Simulation summary

Calculations on the O-O-bond-conserving cleavage of the Si-N bond of Si(NH2)3-N(SiH3)2 by H2O2 in water (cluster model of silicon nitride) (associative attack at 1 molar etchant, with 3 more water molecules included explicitly) with ωB97M-V/C-PCM//B3LYP-D4 (remark: this method missed its lab check; probably overstates the barrier, as another protonated group would leave first; rough, as its top isn't a saddle; ωB97M-V's Si-N barriers are far below those from measured etch rates) yield a ΔG‡ at 25 °C (maximum rise in G from the reactants or any prior on- or off-path minimum) of 83.7 kJ mol⁻¹ and a log₁₀(k_TST/s⁻¹) per bond (25 °C, [etchant] = 1 M) of -1.9. Calculations on HF attack on a Si(OH)3-OSi(OH)3 cluster representing SiO2 with Si–O bond rupture in aqueous medium (without additional explicit water molecules, etchant 1 mol L⁻¹, associative route) with PBE0-D3(BJ)/SMD//B3LYP-D4 (remark: this method missed its lab check) yield an effective activation Gibbs energy at 25 °C (maximum rise above the lowest preceding minimum, reactants included) of 93.9 kJ mol⁻¹ and a log₁₀(k_TST/s⁻¹) per bond (25 °C, [etchant] = 1 M) of -3.7. Calculations on Ge–O bond cleavage in Ge(GeH3)3–OH (germanium cluster model) by HCl in aqueous solution (extra explicit H2O: 3, etchant: 1 mol/L, preassociated, pathway: direct, no adduct) with r²SCAN-D4/SMD//B3LYP-D4 (remark: this method missed its lab check; a deeper minimum may come first, from which it would be higher) yield an effective activation Gibbs energy at 25 °C (maximum rise above the lowest preceding minimum, reactants included) of 28.0 kJ mol⁻¹. With ωB97M-V/SMD//B3LYP-D4, we obtain for the aqueous reaction between the HF2⁻ anion and SiH2(OH)-H that breaks the Si–H bond (associative attack at 1 molar etchant, with 3 more water molecules included explicitly) (remark: this method missed its lab check) an effective activation Gibbs energy at 25 °C (maximum rise above the lowest preceding minimum, reactants included) of 54.6 kJ mol⁻¹, a log₁₀(k_TST/s⁻¹) per bond (25 °C, [etchant] = 1 M) of 3.2 and a decimal logarithm of the second-order Eyring rate coefficient per bond in dm³ mol⁻¹ s⁻¹ at 25 °C and infinite dilution of 3.2. Calculations on Ta–O bond cleavage in TaO(OH)2-OTaO(OH)2 (a cluster model of Ta2O5) by F⁻ in aqueous solution (microsolvated with 1 extra explicit H₂O, c(etchant) = 1 mol L⁻¹, new group adds to the metal first) with LC-ωPBE-D3(BJ)/SMD//B3LYP-D4 (remark: this method missed its lab check; the metal has fewer neighbors than in many solids, so may react far more easily than its film; the metal may hold too few waters; with so few waters the barrier may be far off; ωB97M-V's barriers on metals are below measured ones; forms with a further bridge, which can be much lower, were left out) yield an effective activation Gibbs energy at 25 °C (maximum rise above the lowest preceding minimum, reactants included) of 48.1 kJ mol⁻¹ and a log₁₀(k_TST/s⁻¹) per bond (25 °C, [etchant] = 1 M) of 4.4. Calculations on the aqueous cleavage of the Si-Ge bond of SiH2(GeH3)-GeH3 (a cluster model of SiGe) by HF with H3O⁺ (3 further explicit waters, etchant at 1 mol/L, its parts already together, an alternative to the lowest path found, associative path) with r²SCAN-D4/SMD//B3LYP-D4 (remark: this method missed its lab check; rough, as a constrained structure stands in for a saddle; ωB97M-V's barriers for Ge and SiGe are far above those from measured etch rates) yield an effective activation Gibbs energy at 25 °C (maximum rise above the lowest preceding minimum, reactants included) of 135.8 kJ mol⁻¹. With PBE0-D3(BJ)/SMD//B3LYP-D4, we obtain for NH2O⁻-induced Si–Si bond breaking in SiH(OSiH3)(SiH3)–SiH3 in water (cluster model for native silicon oxide) (associative attack at 1 molar etchant, with 3 more water molecules included explicitly) (remark: this method missed its lab check) an effective activation Gibbs energy at 25 °C (maximum rise above the lowest preceding minimum, reactants included) of 57.6 kJ mol⁻¹ and a log₁₀(k_TST/s⁻¹) per bond (25 °C, [etchant] = 1 M) of 2.7. Calculations on the aqueous cleavage of the Ta-N bond of TaO(OH)2-NHTaO(OH)2 (a cluster model of the oxidised surface of a nitride of Ta) by water (3 further explicit waters, in pure water, hydrolysis) with r²SCAN-D4/SMD//B3LYP-D4 (remark: this method missed its lab check; the metal has fewer neighbors than in many solids, so may react far more easily than its film; the metal may hold too few waters; ωB97M-V's barriers on metals are below measured ones; forms with a further bridge, which can be much lower, were left out) yield an effective activation Gibbs energy at 25 °C (maximum rise above the lowest preceding minimum, reactants included) of 44.7 kJ mol⁻¹ and a log10 of the reaction rate per bond in 1/s from the Eyring equation for pure water at 25 °C of 5.0. With ωB97M-V/C-PCM//B3LYP-D4, we obtain for the cleavage of the Ga–O bond in the Ga(OH)2(H2O)–OZn(OH)(H2O)2 cluster (a model of In, Ga, Zn or Sn oxide, e.g. IGZO or ITO) by aqueous HF (microsolvated by 3 extra waters, 1 mol/L etchant, metal binds the entering ligand first) (remark: this method missed its lab check; the metal has fewer neighbors than in many solids, so may react far more easily than its film; the metal may hold too few waters; ωB97M-V's barriers on metals are below measured ones; forms with a further bridge, which can be much lower, were left out) an effective activation Gibbs energy at 25 °C (maximum rise above the lowest preceding minimum, reactants included) of 36.7 kJ mol⁻¹ and a log₁₀(k_TST/s⁻¹) per bond (25 °C, [etchant] = 1 M) of 6.4. Calculations on the aqueous cleavage of the Si-N bond of Si(OH)3-NH2 (a cluster model of silicon nitride) by HF (6 further explicit waters, etchant at 1 mol/L, associative path) with r²SCAN-D4/SMD//B3LYP-D4 (remark: this method missed its lab check; ωB97M-V's Si-N barriers are far below those from measured etch rates) yield an effective activation Gibbs energy at 25 °C (maximum rise above the lowest preceding minimum, reactants included) of 31.2 kJ mol⁻¹ and a log₁₀(k_TST/s⁻¹) per bond (25 °C, [etchant] = 1 M) of 7.3. With PBE0-D3(BJ)/SMD//B3LYP-D4, we obtain for the breaking of the Si-C bond by H2O attack on SiF3-CH3 (a molecular model of low-k organosilicate) in aqueous media (1 further explicit water, in pure water, associative path) (remark: this method missed its lab check) an effective activation Gibbs energy at 25 °C (maximum rise above the lowest preceding minimum, reactants included) of 157.9 kJ mol⁻¹ and a log10 of the reaction rate per bond in 1/s from the Eyring equation for pure water at 25 °C of -14.9. Calculations on H3PO4 attack on a SiF3-OSi(OH)3 cluster representing SiO2 with Si–O bond rupture in aqueous medium (associative attack at 1 molar etchant, with 6 more water molecules included explicitly) with ωB97M-V/SMD//B3LYP-D4 (remark: this method missed its lab check; a lower path may exist) yield an effective activation Gibbs energy at 25 °C (maximum rise above the lowest preceding minimum, reactants included) of 38.3 kJ mol⁻¹, a log₁₀(k_TST/s⁻¹) per bond (25 °C, [etchant] = 1 M) of 6.1 and a decimal logarithm of the second-order Eyring rate coefficient per bond in dm³ mol⁻¹ s⁻¹ at 25 °C and infinite dilution of 6.1. Calculations on the breaking of the Si-O bond in a cluster model of SiO2, Si(OSiH3)F2-OSiH3, on reaction with HF2⁻ in the aqueous phase (no explicit water beyond the model, etchant concentration 1 mol·L⁻¹, secondary associative path (not the lowest found)) with DLPNO-CCSD(T)/CBS//B3LYP-D4 plus ωB97M-V/SMD solvation (remark: this method missed its lab check; rough, as a constrained structure stands in for a saddle; with so few waters the barrier may be far off) yield an effective activation Gibbs energy at 25 °C (maximum rise above the lowest preceding minimum, reactants included) of 68.3 kJ mol⁻¹. With r²SCAN-D4/SMD//B3LYP-D4, we obtain for the aqueous cleavage of the Si-O bond of Si(OH)2-O in the ring Si(OH)2O(SiH2O)2 (a cluster model of strained SiO2) by HO2⁻ (keeping its O-O bond) (associative attack at 1 molar etchant, with 3 more water molecules included explicitly) (remark: this method missed its lab check) an effective activation Gibbs energy at 25 °C (maximum rise above the lowest preceding minimum, reactants included) of 53.8 kJ mol⁻¹ and a log₁₀(k_TST/s⁻¹) per bond (25 °C, [etchant] = 1 M) of 3.4. With LC-ωPBE-D3(BJ)/SMD//B3LYP-D4, we obtain for H3PO4 cleavage of the Si–O bond at a Si(OH)–O corner of an otherwise H-terminated Si4O6 cage, a SiO2 cluster model, in water (associative attack at 1 molar etchant, with 3 more water molecules included explicitly) (remark: this method missed its lab check) an effective activation Gibbs energy at 25 °C (maximum rise above the lowest preceding minimum, reactants included) of 53.7 kJ mol⁻¹ and a log₁₀(k_TST/s⁻¹) per bond (25 °C, [etchant] = 1 M) of 3.4. Calculations on the aqueous cleavage of the Ge-Ge bond of Ge(OH)F2-GeH3 (a cluster model of germanium) by OH⁻ (3 further explicit waters, etchant at 1 mol/L, associative path) with LC-ωPBE-D3(BJ)/SMD//B3LYP-D4 (remark: this method missed its lab check; ωB97M-V's barriers for Ge and SiGe are far above those from measured etch rates) yield an effective activation Gibbs energy at 25 °C (maximum rise above the lowest preceding minimum, reactants included) of 139.0 kJ mol⁻¹ and a log₁₀(k_TST/s⁻¹) per bond (25 °C, [etchant] = 1 M) of -11.6.